Simulation summary

formula; symmetry; method; result
C3 Nb2 S3 Zr4; C2/c; r2SCAN meta-GGA; "shortest Nb–C bond length 2.23 angstrom; shortest Zr–C bond length 2.31 angstrom; shortest Zr–S bond length 2.66 angstrom"
Cl6 Co1 Ir1 K1; C2; r2SCAN+U+rVV10; "shortest Ir–Cl bond length 2.35 angstrom; shortest Co–Cl bond length 2.44 angstrom; shortest K–Cl bond length 3.07 angstrom"
Au6 Cu1 Ge1; I4/mmm; r2SCAN meta-GGA; "shortest Au–Ge bond length 2.75 angstrom; shortest Cu–Au bond length 2.75 angstrom; shortest Au–Au bond length 2.93 angstrom"
Mg2 Ni1 Si2; C2/m; r2SCAN meta-GGA; "shortest Ni–Si bond length 2.29 angstrom; shortest Mg–Si bond length 2.75 angstrom"
CuAg8Zn2; C2/m; r2SCAN meta-GGA; "shortest Ag–Zn bond length 2.76 angstrom; shortest Cu–Ag bond length 2.76 angstrom"
F1 In1 Nb4 O5; P4/mmm; r2SCAN meta-GGA; "shortest Nb–O bond length 2.08 angstrom; shortest Nb–F bond length 2.24 angstrom; shortest In–F bond length 2.95 angstrom"
C14H28N4O18S2V2; P-1; r2SCAN+rVV10; "shortest N–H bond length 1.03 angstrom; shortest H–C bond length 1.09 angstrom; shortest C–O bond length 1.24 angstrom; shortest O–S bond length 1.46 angstrom; shortest V–O bond length 1.59 angstrom"
Au1 Cu1 Na4 P2; C2/m; r2SCAN meta-GGA; "shortest Cu–P bond length 2.23 angstrom; shortest Au–P bond length 2.40 angstrom; shortest Na–P bond length 2.94 angstrom"
Au1 Pd3; Pmmn; r2SCAN meta-GGA; "shortest Pd–Pd bond length 2.76 angstrom; shortest Pd–Au bond length 2.78 angstrom"
Mn1 O6 Sc2 Sn1; R3; r2SCAN+U; "shortest Sn–O bond length 2.04 angstrom; shortest Sc–O bond length 2.05 angstrom; shortest Mn–O bond length 2.11 angstrom"
Ca1 Cl6 Hg1 Pb1; P3̄1c; r2SCAN+rVV10; "shortest Hg–Cl bond length 2.67 angstrom; shortest Ca–Cl bond length 2.72 angstrom; shortest Pb–Cl bond length 2.89 angstrom"
C₁₀H₂₀CaN₂O₈S₂; P1̄; r2SCAN+rVV10; "shortest N–H bond length 1.02 angstrom; shortest C–H bond length 1.09 angstrom; shortest C–O bond length 1.25 angstrom; shortest O–S bond length 1.46 angstrom; shortest Ca–O bond length 2.27 angstrom"
Cu3 Ga1 O14 V4; P1; r2SCAN+U; "shortest V–O bond length 1.65 angstrom; shortest Ga–O bond length 1.88 angstrom; shortest Cu–O bond length 1.91 angstrom"
CaTiS3; P1; r2SCAN meta-GGA; "shortest Ti–S bond length 2.22 angstrom; shortest Ca–S bond length 2.81 angstrom"
Np1 Pu3 S4; Pm3̄m; r2SCAN meta-GGA; "shortest Np–S bond length 2.84 angstrom; shortest Pu–S bond length 2.84 angstrom"
Ni1 Si3 Sr1; I4mm; r2SCAN meta-GGA; "shortest Ni–Si bond length 2.33 angstrom; shortest Sr–Si bond length 3.10 angstrom"
K3 Pa2 Pu1 Se6; C2/m; r2SCAN+rVV10; "shortest Pa–Se bond length 2.91 angstrom; shortest Pu–Se bond length 2.97 angstrom; shortest K–Se bond length 3.23 angstrom"
C3 Hf8 In2 N3; P3̄m1; r2SCAN meta-GGA; "shortest Hf–C bond length 2.21 angstrom; shortest Hf–N bond length 2.25 angstrom; shortest Hf–In bond length 3.08 angstrom"
Ba2 O6 Ru1 Th1; C2/m; r2SCAN meta-GGA; "shortest Ru–O bond length 1.95 angstrom; shortest Th–O bond length 2.27 angstrom; shortest Ba–O bond length 2.83 angstrom"
ZrMnCu4; F-43m; r2SCAN meta-GGA; "shortest Cu–Cu bond length 2.44 angstrom; shortest Mn–Cu bond length 2.87 angstrom; shortest Zr–Cu bond length 2.87 angstrom"
K2 Rb1 Sb3 Sn1; Cm; r2SCAN+rVV10; "shortest Sn–Sb bond length 2.87 angstrom; shortest Sb–Sb bond length 2.88 angstrom; shortest K–Sn bond length 3.57 angstrom; shortest K–Sb bond length 3.60 angstrom; shortest Rb–Sn bond length 3.63 angstrom"
Br1 Cl5 Cs2 Hf1; I4mm; r2SCAN+rVV10; "shortest Hf–Cl bond length 2.45 angstrom; shortest Hf–Br bond length 2.62 angstrom; shortest Cs–Cl bond length 3.66 angstrom"
Cu1 Hf2 Pd3; P4mm; r2SCAN meta-GGA; "shortest Hf–Pd bond length 2.73 angstrom; shortest Pd–Cu bond length 2.73 angstrom"
Cl6 K1 Np1; P3̄1c; r2SCAN+rVV10; "shortest Np–Cl bond length 2.52 angstrom; shortest K–Cl bond length 3.13 angstrom"
Mg1 Ru4 Sn6; I4̄2m; r2SCAN meta-GGA; "shortest Ru–Sn bond length 2.56 angstrom; shortest Mg–Ru bond length 3.25 angstrom"
Br8 Hg1 Tl1 V2; P1; r2SCAN+U+rVV10; "shortest V–Br bond length 2.37 angstrom; shortest Hg–Br bond length 3.03 angstrom; shortest Tl–Br bond length 3.34 angstrom"
Al5 Pd1 Zr1; P4/mmm; r2SCAN meta-GGA; "shortest Pd–Al bond length 2.53 angstrom; shortest Al–Al bond length 2.80 angstrom; shortest Zr–Al bond length 2.88 angstrom"
Ca2 O1 Se1; P4/nmm; r2SCAN meta-GGA; "shortest Ca–O bond length 2.22 angstrom; shortest Ca–Se bond length 2.99 angstrom"
O9 Sc1 Sr3 V2; P3̄m1; r2SCAN+U; "shortest V–O bond length 1.85 angstrom; shortest Sc–O bond length 2.06 angstrom; shortest Sr–O bond length 2.73 angstrom"
InSiS3; C2/m; r2SCAN+rVV10; "shortest Si–S bond length 2.11 angstrom; shortest In–S bond length 2.59 angstrom"
Br6 Ce1 Cu1; C2/m; r2SCAN+rVV10; "shortest Cu–Br bond length 2.47 angstrom; shortest Ce–Br bond length 2.72 angstrom"
Hf5 Sn3 Zn1; P6₃/mcm; r2SCAN meta-GGA; "shortest Hf–Zn bond length 2.71 angstrom; shortest Hf–Hf bond length 2.90 angstrom; shortest Hf–Sn bond length 2.94 angstrom"